Q: What does DFT (r2SCAN) give for a Zn atom (bonded to 4 O and 1 H; to 5 O without the defect; 1.77 Å from the defect) at an O vacancy holding one H (charge +1; as H on metal; the missing O was bonded to 1 In, 1 Ga and 1 Zn; nearest metals Ga at 1.7 Å, Zn at 2.0 Å, In at 2.3 Å, Ga at 2.8 Å and Ga at 3.3 Å) in low-density amorphous structure of InGaZnO₄ at 5.53 grams per cubic centimetre (remark: not checked against measurements; a learned potential made the glass; includes a lasting rearrangement of the glass; without the cell's charged background, about 0.2 eV higher per unit of positive charge; with the core hole its sign may differ)?
A: The initial-state Zn 1s binding-energy shift (relative to its element's mean in the defect-free film) is 0.63 eV and the initial-state Zn 1s binding-energy shift (relative to the same atom without the defect) is 0.90 eV.